PBEsol predicts that the (11-20) surface of LaPdCuGa [R3m] (4.3 Å film) has a surface energy of 1.2 J/m^2.

MACE-MPA-0 (machine-learned potential) gives the (100) surface of ordered AlP0.25As0.5Sb0.25 [I-42m] (11.5 Å film) a surface energy of 0.9 J/m^2.

SevenNet-0 (machine-learned potential) gives the (110) surface of InAl2As3 [Cmc21] (12.3 Å film) a surface energy of 0.5 J/m^2.

SevenNet-l3i5 (machine-learned potential) predicts that the (11-20) surface of Ge2Te3 [R-3m] (4.1 Å film) has a surface energy of 0.2 J/m^2.

PBEsol+U predicts that the (11-20) surface of Ti6NO2 [P-31m] (10.2 Å film) (remark: doubtful: it includes the strain energy of another functional's geometry) has a surface energy of 2.8 J/m^2.

HISS predicts that the (110) surface of Hf5Mn4Ga [P4/mmm] (8.9 Å film) (remark: doubtful: it includes the strain energy of another functional's geometry) has a surface energy of 0.9 J/m^2.

MACE-MPA-0 (machine-learned potential) gives the (11-20) surface of SrMgZn2Si2 [P-3m1] (8.4 Å film) a surface energy of 0.8 J/m^2.

HSE06 predicts that the (10-10) surface of MgCu2 [P63/mmc] (8.5 Å film) (remark: doubtful: it includes the strain energy of another functional's geometry) has a surface energy of 1.2 J/m^2.

HSE06 predicts that the (010) surface of PbSnSSe [Cm] (4.2 Å film) has a surface energy of 0.2 J/m^2.

MS1 gives the (11-20) surface of CaZrO3 [R3c] (11.3 Å film) (remark: doubtful: it includes the strain energy of another functional's geometry) a surface energy of 1.2 J/m^2.

PBEsol gives the (111) surface of SrTl3 [Pm-3m] (8.4 Å film) a surface energy of 0.5 J/m^2.

HSE06 predicts that the (010) surface of Ti5NbIr6 [Immm] (10.5 Å film) (remark: doubtful: it includes the strain energy of another functional's geometry) has a surface energy of 3.1 J/m^2.

HSE06 predicts that the (101) surface of SrCu4Sn2 [I4/mcm] (11.2 Å film) (remark: doubtful: it includes the strain energy of another functional's geometry) has a surface energy of 0.9 J/m^2.

r2SCAN+rVV10 gives the (100) surface of Ni7In3 [C2/m] (6.5 Å film) a surface energy of 1.8 J/m^2.

PBEsol predicts that the (001) surface of Nb5Ru6Pt [Immm] (6.3 Å film) has a surface energy of 2.8 J/m^2.

SevenNet-l3i5 (machine-learned potential) gives the (110) surface of Ta5W3 [P4/mmm] (11.4 Å film) a surface energy of 2.4 J/m^2.

BEEF-vdW gives the (11-20) surface of Mg4Au3Cu [R-3m] (11.4 Å film) (remark: doubtful: it includes the strain energy of another functional's geometry) a surface energy of 0.9 J/m^2.

PBEsol predicts that the (001) surface of Pt5P2 [C2/c] (7.3 Å film) has a surface energy of 1.6 J/m^2.

PBEsol gives the (10-10) surface of NiPbF6 [R-3] (6.0 Å film) a surface energy of 0.5 J/m^2.

HSE06 predicts that the (010) surface of Zr2Ta3Ge4 [P21/c] (13.9 Å film) (remark: doubtful: it includes the strain energy of another functional's geometry) has a surface energy of 2.3 J/m^2.

PBEsol predicts that the (010) surface of La6BiSe5 [C2/m] (19.5 Å film) has a surface energy of 1.0 J/m^2.

PET-MAD-S 1.6 (machine-learned potential) gives the (100) surface of Pd3Au3Cu2 [Immm] (7.8 Å film) a surface energy of 1.5 J/m^2.

HSE06 predicts that the (101) surface of Zr5Ag [P4/mmm] (9.2 Å film) (remark: doubtful: it includes the strain energy of another functional's geometry) has a surface energy of 1.8 J/m^2.

HSE06 gives the (110) surface of LaY4Au5 [P4/mmm] (5.0 Å film) (remark: doubtful: it includes the strain energy of another functional's geometry) a surface energy of 1.0 J/m^2.

r2SCAN predicts that the (001) surface of Cs2IrOCl5 [Cmcm] (17.3 Å film) has a surface energy of 0.1 J/m^2.

PBEsol gives the (10-10) surface of TiTaC2 [P-3m1] (8.9 Å film) a surface energy of 4.0 J/m^2.

HSE06 gives the (010) surface of Sc2RuGeSi [C2/m] (6.1 Å film) (remark: doubtful: it includes the strain energy of another functional's geometry) a surface energy of 2.1 J/m^2.

r2SCAN gives the (100) surface of rutile CrO2 [P42/mnm] (6.6 Å film) a surface energy of 1.4 J/m^2.

PBEsol gives the (111) surface of TmAl3 [Pm-3m] (4.8 Å film) a surface energy of 1.3 J/m^2.

MACE-MPA-0 (machine-learned potential) predicts that the (100) surface of Ru5Rh [C2/m] (4.7 Å film) has a surface energy of 2.8 J/m^2.

PBEsol gives the (010) surface of WIrO4 [Cmmm] (10.0 Å film) a surface energy of 1.1 J/m^2.

PBEsol predicts that the (010) surface of K2HgTe2 [C2/m] (10.6 Å film) has a surface energy of 0.1 J/m^2.